- P63mc phase of ZnO incorporating 1.2×10²¹ Bi atoms per cm³ in place of 2.78% of its Zn atoms, non-SOC calculation, ordered array of neutral impurities, host at its undoped r2SCAN lattice constants: r2SCAN (remark: not checked against measurements) Fermi level above the conduction band edge 0.907 eV
- InGaZnO₄ (space group R3m) doped with 3.1×10²¹ cm⁻³ Sb on 25% of the Zn sites, crystal with Ga and Zn in separate layers, ordered array of neutral dopants, lattice fixed at undoped r2SCAN, site symmetry 1, no SOC: HSE06 on r2SCAN geometries (remark: not checked against measurements; the host is distorted throughout the cell; another form is close in energy, and other methods may prefer it; the Fermi level is uncertain) Fermi level above the conduction band edge 1.395 eV
- CdTe (F-43m) with Cl on 6.25% of the Te sites (9.0×10²⁰ cm⁻³), periodic array of neutral dopants, at the undoped r2SCAN+rVV10 lattice, no spin-orbit coupling: r2SCAN (remark: not checked against measurements) Fermi level above the conduction band edge (undoped host with as many electrons in rigid bands) 1.141 eV, density of states at the Fermi level (undoped host with as many electrons in rigid bands) 5.1e+21 per eV per cm³
- 2H-MoS2 (P63/mmc) with I on 6.25% of the S sites (2.3×10²¹ cm⁻³), bulk layered crystal, periodic array of neutral dopants, at the undoped r2SCAN+rVV10 lattice, no spin-orbit coupling: HSE06 on r2SCAN+rVV10 geometries (remark: not checked against measurements) Fermi level above the conduction band edge (undoped host with as many electrons in jellium) 0.184 eV
- GaN (P63mc) with Ti on 6.25% of the Ga sites (2.7×10²¹ cm⁻³), periodic array of neutral dopants, at the undoped r2SCAN lattice, site symmetry m, no spin-orbit coupling: TASK on r2SCAN geometries (remark: not checked against measurements; another form is close in energy, and other methods may prefer it; dopant states pin the Fermi level, so the carrier count is an estimate) Fermi level above the conduction band edge (undoped host with as many electrons in rigid bands) 0.462 eV, density of states at the Fermi level (undoped host with as many electrons in rigid bands) 6.2e+20 per eV per cm³
- CdTe (F-43m) with Cl on 1.56% of the Te sites (2.3×10²⁰ cm⁻³), periodic array of neutral dopants, at the undoped r2SCAN+rVV10 lattice, no spin-orbit coupling: LAK on r2SCAN geometries (remark: not checked against measurements) Fermi level above the conduction band edge (undoped host with as many electrons in rigid bands) 0.747 eV, density of states at the Fermi level (undoped host with as many electrons in rigid bands) 7.1e+20 per eV per cm³
- InAlP2 (P-4m2) with S on 6.25% of the P sites (1.4×10²¹ cm⁻³), ordered alloy, periodic array of neutral dopants, at the undoped r2SCAN lattice, no spin-orbit coupling: LAK on r2SCAN geometries (remark: not checked against measurements; the sampled k-points may miss some valleys) Fermi level above the conduction band edge (undoped host with as many electrons in jellium) 0.355 eV
- Bi-doped Si₃Ge (P-4m2, 1.56% of Ge sites substituted, 1.9×10²⁰ cm⁻³), atomically ordered alloy, neutral dopants on a regular lattice, r2SCAN cell of the dopant-free crystal, SOC off: TASK on r2SCAN geometries (remark: not checked against measurements; the sampled k-points may miss some valleys) Fermi level above the conduction band edge 0.268 eV
- BP (F-43m) with Sn on 1.56% of the B sites (6.7×10²⁰ cm⁻³), periodic array of neutral dopants, at the undoped r2SCAN lattice, no spin-orbit coupling: r2SCAN (remark: not checked against measurements) Fermi level above the conduction band edge 0.174 eV
- MgZnO2 (Pmc21) with Sb on 6.25% of the Mg sites (1.3×10²¹ cm⁻³), ordered alloy, periodic array of neutral dopants, at the undoped r2SCAN lattice, site symmetry m, no spin-orbit coupling: HSE06 on r2SCAN geometries (remark: not checked against measurements; another form is close in energy, and other methods may prefer it) Fermi level above the conduction band edge (undoped host with as many electrons in jellium) 1.144 eV
- HfS₂:Br (space group P-3m1) with Br substituting 1.04% of S, [Br_S] = 3.1×10²⁰ cm⁻³, bulk layered structure, periodically repeated neutral impurities, r2SCAN+rVV10 lattice of the pure host, spin-orbit coupling not included: r2SCAN on r2SCAN+rVV10 geometries (remark: not checked against measurements) Fermi level above the conduction band edge (undoped host with as many electrons in rigid bands) 0.075 eV, density of states at the Fermi level (undoped host with as many electrons in rigid bands) 6.8e+21 per eV per cm³
- ZnSe (F-43m) with 6.25% of the Se atoms replaced by I (1.4×10²¹ cm⁻³), non-SOC calculation, ordered array of neutral impurities, host at its undoped r2SCAN lattice constants: TASK on r2SCAN geometries (remark: not checked against measurements; the sampled k-points may miss some valleys) Fermi level above the conduction band edge (undoped host with as many electrons in jellium) 1.226 eV